First-principles data

formula, system, theory, remark, result
short-circuited NbN(111)/Al0.67Sc0.33N(0001)/NbN(111) capacitor with a wurtzite film and Nb-terminated electrodes, "single-domain film 8 cation planes thick, atomically sharp contacts, less abundant cation ordered in zigzag chains, rock-salt NbN strained to match the film, interface at the head of the polarization vector", r2SCAN+rVV10, not checked against measurements; the electrode is strained by up to 5.0%, distance from the film's outermost cations to the electrode's first plane 2.26 Å; buckling of the electrode's first plane 0.33 Å; Bader charge of the nearer half of the electrode 1.29 e/nm²; mean Bader charge of the film's outermost N -2.23 e; greatest height of the film's N beyond its outermost cations -0.33 Å
[Ce(H3SiO4)(H2O)7]3+ in water, "square antiprismatic, singlet, ligand bound by 1 O, protonated at O ×3; ligand, in any protonation state: silicate", ωB97M-V/SMD//B3LYP-D4 with no outer waters, -, Wiberg bond order from Ce to the ligand's O 1.24; lowest Wiberg bond order from Ce to water 0.40; highest Wiberg bond order from Ce to water 0.44